Computed values

cubic Ca3SiO (space group Pm-3m, cubic) | DFT (r2SCAN) | elastic shear modulus 56 GPa | elastic modulus 131 GPa
trigonal Sr3Mn2TiO9 (space group P-3m1, trigonal) | DFT (r2SCAN) | elastic shear modulus 127 GPa | elastic modulus 311 GPa